BeW6O12 (space group P1) by Boltzmann equation in r²SCAN → r2SCAN BTE coherent share of κ_lat at 300 K 0.90 %, r2SCAN Boltzmann-transport lattice thermal conductivity anisotropy (highest/lowest direction) at 300 K 1.71, 300 K lattice thermal conductivity (LTC) in the lowest-κ direction from r2SCAN Boltzmann transport calculations 13.37 W/mK, mean relative spectral width of the phonon modes at 300 K from Boltzmann transport theory at the r²SCAN level 0.91 %, Tr(κL)/3 (r2SCAN, T = 300 K) 18.6 W/mK
hexagonal Ti₂Fe₃Co₃ (space group P6̄m2) by r2SCAN → enthalpy of formation -0.03 eV per atom
FeNi2Pt (space group Cmcm), (010) surface by r2SCAN → WF 4.83 eV
orthorhombic GaTi₃Ge₃TaO₁₆ (space group Cmmm) by r2SCAN → atomic volume 10.1 Å^3/atom